Computed values

Pt-Pd-Ni compound Pt3PdNi4 [P4mm], (110) slab, t_film = 9.5 Å; GGA-PBEsol; work function 5.35 eV